Simulation summary

CaScPd6 (#123) by r2SCAN => maximum ρλ over the transport axes 13.1 ×10⁻¹⁶ Ω m²
Mg2Pt4Zn3 (#12) by r2SCAN => maximum ρλ over the transport axes 18.4 ×10⁻¹⁶ Ω m²